When the etch reaction MgF2(s) + 2 Hhfac(g) → Mg(hfac)2(g) + 2 HF(g) of bulk MgF2 crystal (P42/mnm) is calculated with HSE06-D3(BJ)//r²SCAN+rVV10 (remark: only r2SCAN+rVV10 has a lab check's verdict), the net reaction energy per atom removed is 2.32 eV.

We ran ωB97M-V//r²SCAN+rVV10 on the reaction Zn* + 2 F* + N2H4(g) → Zn vacancy + ZnF2(N2H4)(g) at a top Zn atom (originally bonded to 4 F and 1 O) on F-terminated wurtzite ZnO(10-10) with 11.9 F/nm² (cell area 1.34 nm²) (remark: not checked against measurements; the surface is metastable, as it has a lower form) and found that its net reaction energy per atom removed is 1.64 eV.

We ran r²SCAN+rVV10 on the reaction Hf* + 4 F* + 2 H2(g) → Hf vacancy + HfH2F2(g) + 2 HF(g) at a top Hf atom (originally bonded to already come out onto the surface, 6.3 Å from its site, and has 6 F) on fluorinated monoclinic HfO2(-111), with 18.3 F per nm² (in a rebuilt form of the surface, 1.31 nm² cell) (remark: this method missed its lab check on which materials etch; the surface has many rebuilt forms, and lower ones may exist; the surface is metastable, as it has a lower form) and found that its net reaction energy per atom removed is 7.36 eV.

We ran HSE06-D3(BJ)//r²SCAN+rVV10 on the reaction Hf* + 4 F* + 2 SiI4(g) → Hf vacancy + HfF2I2(g) + 2 SiFI3(g) at a top Hf atom (originally bonded to 6 F) on (100)-oriented HfF4 surface (cell area 1.52 nm²) (remark: r2SCAN+rVV10 missed its lab check on which materials etch) and found that its net reaction energy per atom removed is 2.93 eV.

We ran HSE06-D3(BJ)//r²SCAN+rVV10 on the reaction Al* + 3 F* + 2 HBr(g) → Al vacancy + AlFBr2(g) + 2 HF(g) at a top Al atom (originally bonded to 2 O and 2 F) on a-Al2O3 surface, F surface density 7.2 nm⁻² (cell area 1.11 nm²) (remark: r2SCAN+rVV10 missed its lab check on which materials etch; one patch of a glass that a learned potential made; the surface is metastable, as it has a lower form) and found that its net reaction energy per atom removed is 3.48 eV.

When the reaction Hf* + 4 F* + Hacnac(g) → Hf vacancy + HfF3(acnac)(g) + HF(g) (acnac = 4-iminopent-2-en-2-olate) at a top Hf atom (originally bonded to already come out onto the surface, 6.3 Å from its site, and has 6 F) on fluorinated m-HfO2(-111), F areal density 18.3 × 10¹⁴ cm⁻² (1.31 nm² cell of a rebuilt version of the surface) is calculated with RPBE//r²SCAN+rVV10 (remark: r2SCAN+rVV10 missed its lab check on which materials etch; the surface has many rebuilt forms, and lower ones may exist; the surface is metastable, as it has a lower form), the net reaction energy per atom removed is 1.15 eV.

We ran ωB97M-V//r²SCAN+rVV10 on the etch reaction GaF3(s) + 2 H(Me2amd)(g) → GaF(Me2amd)2(g) + 2 HF(g) (Me2amd = N,N'-dimethylacetamidinate) of bulk GaF3 crystal (R-3c) (remark: only r2SCAN+rVV10 has a lab check's verdict) and found that its net reaction energy per atom removed is 2.30 eV.

When the etch reaction AlF3(s) + HCOOH(g) → AlF2(HCOO)(g) + HF(g) of bulk AlF3 crystal (R-3c) is calculated with rev-vdW-DF2//r²SCAN+rVV10 (remark: only r2SCAN+rVV10 has a lab check's verdict), the net reaction energy per atom removed is 2.57 eV.

We ran ωB97M-V//r²SCAN+rVV10 on the reaction In* + 3 F* + HCOOH(g) → In vacancy + InF2(HCOO)(g) + HF(g) at a top In atom (originally bonded to 3 O and 3 F) on fluorinated bixbyite In2O3(111), with 3.4 F per nm² (1.78 nm² cell) (remark: r2SCAN+rVV10 missed its lab check on which materials etch) and found that its net reaction energy per atom removed is 6.06 eV.

We ran HSE06-D3(BJ)//r²SCAN+rVV10 on the reaction La* + 3 F* + THF(g) → La vacancy + LaF3(THF)(g) at a top La atom (originally bonded to 9 F) on (0001)-oriented LaF3 surface (cell area 1.33 nm²) (remark: not checked against measurements) and found that its net reaction energy per atom removed is 4.85 eV.

We ran ωB97M-V//r²SCAN+rVV10 on the reaction Hf* + 4 F* + 2 H2(g) → Hf vacancy + HfH2F2(g) + 2 HF(g) at a top Hf atom (originally bonded to 6 F) on a-HfF4 (cell area 1.39 nm²) (remark: r2SCAN+rVV10 missed its lab check on which materials etch; one site of one small amorphous model) and found that its net reaction energy per atom removed is 7.25 eV.

We ran HSE06-D3(BJ)//r²SCAN+rVV10 on the etch reaction NiCl2(s) + 2 CH3SH(g) → Ni(SCH3)2(g) + 2 HCl(g) of bulk NiCl2 (R-3m) (remark: only r2SCAN+rVV10 has a lab check's verdict; another spin state is close in energy) and found that its net reaction energy per atom removed is 3.38 eV.